Formula; Symmetry; System; Theory; Remark; ΔEf [eV per atom]
Ba6Mn2N6O; R-3; -; PBEsol; -; -1.0
LuRuZn4; F-43m; -; PBEsol; -; -0.3
VRhTe; F-43m; -; r2SCAN; -; -0.3
V6AgAu; Pm-3; -; r2SCAN; -; 0.1
Ga4Al3Sb2As5; R3m; -; vdW-DF-cx; doubtful: it includes the strain energy of another functional's geometry; -0.3
MgScInAl; Pmmm; -; vdW-DF; doubtful: it includes the strain energy of another functional's geometry; -0.3
InB3N4; Cm; -; RPA@r²SCAN; -; -0.6
TiRh6Ga; P4/mmm; -; PET-OMat-S (machine-learned potential); -; -0.5
Sc4BiSe3; I4/mmm; -; PBEsol; -; -1.4
ordered AlSe0.2S0.8; Immm; -; PET-OMAD-S (machine-learned potential); -; -0.6
Ru2Co4Ag; R3m; -; optPBE-vdW; doubtful: it includes the strain energy of another functional's geometry; 0.3
Cd3SbBr3; Pm-3m; -; PBEsol; -; -0.6
UCo2Ni2Pb; Imm2; -; MACE-MPA-0 (machine-learned potential); -; 0.0
MnOsSi2; P2_1; -; PBEsol; -; -0.5
SrAu2SnSe4; I222; -; LDA; doubtful: it includes the strain energy of another functional's geometry; -0.6
HfTiZn4Al6; I-42m; -; PBEsol; -; -0.1
AsAlNSb; P3m1; -; LDA; -; 0.3
Si2C3; Imma; -; HSE06+D3(BJ); -; 0.5
K2PdS2; Cmc21; -; revTPSS; doubtful: it includes the strain energy of another functional's geometry; -0.9
ordered SnS0.25Se0.25Te0.5; P4/mmm; -; PBEsol; -; -0.3
ordered Zr0.75Ti0.25Sb0.5As0.5; P-3m1; P3m1-type order, 5% pairs of dissimilar atoms; PET-MAD-S 1.6 (machine-learned potential); doubtful: a label or description may not fit the structure that was computed; -1.1
NbHf2Se2Te4; P3m1; -; LDA; doubtful: it includes the strain energy of another functional's geometry; -0.7
Pb5ZnSTe5; P3m1; -; PET-OMat-S+D3(BJ) (machine-learned potential); -; -0.2
C7H6N4S3; P-1; -; r²SCAN+D3(BJ); doubtful: the cell isn't fully relaxed; 0.1
Ca2GeS3; C2/c; -; r2SCAN; -; -1.7
ScO2; Fm-3m; -; HSE06; -; -2.4
IrAg2CuAl4; P3m1; -; vdW-DF; doubtful: it includes the strain energy of another functional's geometry; -0.2
PbSn2S3; P-3m1; -; mBEEF; -; -0.4
ZrSi5N8; I-4; -; PET-OMAD-S (machine-learned potential); -; -1.1
Ti2SiBiTe2; P-4m2; -; r²SCAN+rVV10; -; -0.4
C8H6BrN; P-1; -; r²SCAN+D3(BJ); -; 0.0
MoTi5ZrN7; R3m; -; PBEsol; -; -1.7